Computed values

According to HSE06@PBE, BBiO4 [I-4] has a calculated direct gap Eg,dir of 2.679 eV.